Computed values

Al3PSb2 (space group Cm), Sn_Al (next to 2 P and 2 Sb), 1 of 15 replaced
functional: r²SCAN
remark: doubtful: the moment doesn't fit the electron count, so bands are partly filled on this k-mesh
total spin magnetic moment of the cell: 0.750 μB
maximum local spin moment: 0.089 μB

Mg4AsBr3Cl2 (space group P-62m)
functional: PBEsol
B0: 32 GPa

PtNi3GeSi (space group P3m1)
functional: PET-OMat-S (machine-learned potential)
B0: 150 GPa

gray selenium (Se), neutral Li_i, 27-atom cell, chemical potentials of the pure elements
functional: PBE+D4
defect formation enthalpy ΔHf: -0.43 eV